compound; symmetry; system; theory; remark; result
monoclinic HfO2; P21/c; Al on Hf's site next to Zr on Hf's site, charge 0, spin 1/2, about C1 symmetry, nucleus: Hf with 7 O at 2.02 to 2.29 Å, 2.29 Å from the atom with the most spin; HSE; a lower, rearranged state exists; "site spin magnetisation (Voronoi-cell integration) -0.010 electrons; spin-up minus spin-down p occupation in the atom's PAW sphere -0.001 electrons; integrated d spin density inside the atomic PAW sphere -0.009 electrons"
4H-SiC; -; P-Sc pair (P_Si–Sc_Si), 4H polytype, charge +1, spin 1/2, on the quasi-cubic site of Si and the quasi-cubic site of Si, about C1 symmetry, nucleus: P with 4 C at 1.75 to 1.83 Å, part of the defect, 5.14 Å from the atom with the most spin; HSE; -; site spin magnetisation (Voronoi-cell integration) 0.000 electrons